{"formula": "tetragonal Gd₂SnSi₂", "sg": "P4/mbm, tetragonal", "xc": "PBE+U", "volume [Å³ per atom]": 23}
{"formula": "orthorhombic Co₃Pd₂Ge₂Si₃", "sg": "Cmmm, orthorhombic", "case": "on the lattice of Ru3Pd2Ge2Si3", "xc": "AM05", "calculated band gap [eV]": 0.0}
{"formula": "orthorhombic Ga₄P₃As", "sg": "Amm2, orthorhombic", "xc": "AM05", "volume [Å³ per atom]": 21}
{"formula": "monoclinic Mg₄SnZnO₆", "sg": "P2/m, monoclinic", "case": "at 4 GPa", "xc": "PBEsol+D3(BJ)", "mean electron effective mass [electron masses]": 0.52}